- Zn(HSeO3)2·2H2O in P21/c: r2SCAN+rVV10 computed least direct gap 4.84 eV
- C<sub>17</sub>H<sub>14</sub>CuN<sub>3</sub>S in No. 2: r2SCAN+rVV10 quadrupole coupling size (S) 35.6 MHz, highest NQR line (S) 17.9 MHz